DFT results

Formula, Space group, Case, Functional, Remark, Result
Al1 Ga1 N8 Y6, "P3m1, No. 156", -, PBE, -, mean electron mass 0.39 m_e
Ag4 As1 F1, "R-3m, No. 166", -, PBEsol, -, density of states within about 0.2 eV of the Fermi level 0.182 states/eV per atom
Al1 In1 N3 Y1, "P21, No. 4", +3.6% shear strain between [100] and [010], PBE, -, energy relative to the unstrained cell 3.877 meV/atom; shear stress 2.355 GPa
NaCdSb, Pnma, +0.8% biaxial strain in the (001) plane, PBEsol, doubtful: the gap is so narrow that the bands may be crossed or inverted, computed smallest direct gap 0.043 eV
Ba1 Hf2 O6 Pb1, "Amm2, No. 38", -, MACE-MPA-0+D3(BJ) (machine-learned potential), -, energy of formation -3.20 eV/atom
Hf1 Mg2 O6 Ti1, "P4/mmm, No. 123", -, PBEsol, -, energy of formation -2.65 eV/atom
Cs2 N2 Te1 Zn3, "P6/mmm, No. 191", -, PBE, -, volume 31.4 Å³/atom
Al1 Ga2 N3, "Imm2, No. 44", +1% uniaxial strain along [010], r2SCAN, -, mean electron mass 0.22 m_e